Simulation summary

DD-RSH-CAM run on Zn₄V₂O₉ (space group P2₁), H interstitial (Hᵢ) finished: (+1/0) CTL above the VBM = 2.89 eV, (+1/0) CTL below the CBM = 2.76 eV